With rev-vdW-DF2 on r2SCAN+rVV10 geometries, we obtain for one NH3 molecule in densified amorphous SiO2 (remark: not checked against measurements; the glass is a bond-switching model) a solution energy at the most stable site (relative to the free gas, negative if bound, median of 5 cells) of -0.50 eV.
Calculations on one Cl2 molecule in hydrogenated amorphous silicon carbonitride (SiCN:H) with 39% H (modelled as Si36N22C28H54) with r2SCAN+rVV10 (remark: not checked against measurements; the glass is a bond-switching model; for the intact gas, which may also react with the glass; in some cells the gas is partly an ion, which semilocal DFT favours) yield a solution energy at the most stable site (relative to the free gas, negative if bound, median of 5 cells) of -0.47 eV and a dissolution energy at the most favorable site including zero-point energy (referenced to the free gas, negative for binding, median across 5 cells) of -0.45 eV.
Calculations on one CH4 molecule in methylated silica glass (SiCOH) with three Si atoms per methyl group (simulation cell Si30C10O55H30) with r2SCAN on r2SCAN+rVV10 geometries (remark: not checked against measurements; the glass is a bond-switching model) yield a solution energy at the most stable site (relative to the free gas, negative if bound, median of 5 cells) of -0.07 eV.
Calculations on one CO molecule in non-crystalline SiCN hydrogenated to 21 at.% H (cell formula Si46N32C26H28) with r2SCAN on r2SCAN+rVV10 geometries (remark: not checked against measurements; the glass is a bond-switching model; for the intact gas, which may also react with the glass; in some cells counted from a lower form of the glass) yield a solution energy at the most stable site (relative to the free gas, negative if bound, median of 5 cells) of -0.05 eV.
With PBE0-D3(BJ) on r2SCAN+rVV10 geometries, we obtain for one Ne atom in a-SiBCN containing 8 at.% H (Si28B24N54C8H10 cell) (remark: not checked against measurements; the glass is a bond-switching model) a solution energy at the most stable site (relative to the free gas, negative if bound, median of 5 cells) of -0.09 eV.
With r2SCAN+rVV10, we obtain for one Xe atom in hydrogenated amorphous silicon carbide (SiC:H) with 42% H (modelled as Si40C44H60) (remark: not checked against measurements; the glass is a bond-switching model) a solution energy at the most stable site (relative to the free gas, negative if bound, median of 5 cells) of 0.60 eV and a dissolution energy at the most favorable site including zero-point energy (referenced to the free gas, negative for binding, median across 5 cells) of 0.61 eV.
Calculations on one Ar atom in amorphous hydrogenated silicon with 10 at.% hydrogen content (simulated as H12Si108) with rev-vdW-DF2 on r2SCAN+rVV10 geometries (remark: not checked against measurements; a learned potential made the glass) yield a solution energy at the most stable site (relative to the free gas, negative if bound, median of 5 cells) of 0.11 eV.
Calculations on one Ar atom in amorphous Si3N4 network with r2SCAN on r2SCAN+rVV10 geometries (remark: not checked against measurements; a learned potential made the glass) yield a solution energy at the most stable site (relative to the free gas, negative if bound, median of 5 cells) of 1.45 eV.
Calculations on one NO molecule in OSG network (SiCOH) of composition Si27C18O45H54 with 1.5 silicon atoms per CH3 group with PBE0-D3(BJ) on r2SCAN+rVV10 geometries (remark: not checked against measurements; the glass is a bond-switching model; the search can miss sites where the gas takes an electron or reacts; in some cells a structure isn't fully relaxed) yield a solution energy at the most stable site (relative to the free gas, negative if bound, median of 5 cells) of -0.23 eV.
Calculations on one CO2 molecule in amorphous SiO2 with one OH group to six Si (modelled as Si36O75H6) with r2SCAN on r2SCAN+rVV10 geometries (remark: not checked against measurements; the glass is a bond-switching model) yield a solution energy at the most stable site (relative to the free gas, negative if bound, median of 5 cells) of -0.21 eV.
With rev-vdW-DF2 on r2SCAN+rVV10 geometries, we obtain for one CO molecule in phosphorus-doped oxide (PSG) with 1 P per 8 Si (Si32P4O74 cell) (remark: not checked against measurements; the glass is a bond-switching model) a solution energy at the most stable site (relative to the free gas, negative if bound, median of 5 cells) of -0.26 eV.
Calculations on one H2O molecule in hydrogen-free a-SiOC containing 9 at.% carbon (Si42C10O64 cell) with r2SCAN on r2SCAN+rVV10 geometries (remark: not checked against measurements; the glass is a bond-switching model; for the intact gas, which may also react with the glass) yield a solution energy at the most stable site (relative to the free gas, negative if bound, median of 5 cells) of -0.58 eV.
Calculations on one Xe atom in OSG (SiCOH) with a Si-CH2-Si to Si-O-Si ratio of 1:3 (Si32C16O48H32 cell) with PBE0-D3(BJ) on r2SCAN+rVV10 geometries (remark: not checked against measurements; the glass is a bond-switching model) yield a solution energy at the most stable site (relative to the free gas, negative if bound, median of 5 cells) of -0.42 eV.
With rev-vdW-DF2 on r2SCAN+rVV10 geometries, we obtain for one Kr atom in amorphous HfSiO4 network (remark: not checked against measurements; a learned potential made the glass) a solution energy at the most stable site (relative to the free gas, negative if bound, median of 5 cells) of -0.12 eV.
Calculations on one NH3 molecule in sp²-bonded amorphous phase of BN with r2SCAN on r2SCAN+rVV10 geometries (remark: not checked against measurements; the glass is a bond-switching model; for the intact gas, which may also react with the glass; in some cells counted from a lower form of the glass) yield a solution energy at the most stable site (relative to the free gas, negative if bound, median of 5 cells) of -1.25 eV.
Calculations on one CO2 molecule in amorphous C96H54 (a-C:H, [H] = 36 at.%) with PBE0-D3(BJ) on r2SCAN+rVV10 geometries (remark: not checked against measurements; the glass is a bond-switching model; for the intact gas, which may also react with the glass) yield a solution energy at the most stable site (relative to the free gas, negative if bound, median of 5 cells) of -0.37 eV.